DFT results

[rev-vdW-DF2] gaseous Er(C14H26NO2)3 (C14H26NO2 has SMILES COCCN=C(C=C([O-])C(C)(C)C)C(C)(C)C), from the crystal structure (P21/c, Z = 4, primitive cell): total dipole moment = 3.02 D, average erbium–oxygen bond length = 2.291 Å, average erbium–nitrogen bond length = 2.426 Å